Simulation summary

According to HSE06 on r²SCAN geometries, a Zn atom (bonded to 4 O at 1.93 to 2.02 Å) in amorphous gallium-zinc oxide (1:5 Ga:Zn) (no defects, quench #7) (remark: such values missed their lab check; a learned potential made the glass; the sign means little, as η is near 1) has a C_Q(⁶⁷Zn) of -17.6 MHz. According to r2SCAN meta-GGA, a Zn atom (bonded to 4 O; 2.96 Å from the defect) at interstitial H (charge -1; as H on metal; nearest metals Zn at 1.7 Å, Zn at 1.8 Å, Zn at 2.7 Å, Zn at 3.0 Å and Zn at 3.3 Å) in amorphous gallium-zinc oxide (1:2 Ga:Zn) (remark: such values missed their lab check; a learned potential made the glass; usually not the lowest form at this charge; includes a lasting rearrangement of the glass) has a C_Q(⁶⁷Zn) of 34.1 MHz and an electric-field-gradient (EFG) asymmetry η of 0.29.